DFT results

Task: estimate the DFT-r2SCAN result for cubic LuAu2In (Fm-3m, #225).
Answer: net magnetic moment 0.00 μB/atom

Q: What does r2SCAN+rVV10 give for Na2CaSnSe4 (P2/m)?
A: The net magnetic moment is 0.00 μB/atom.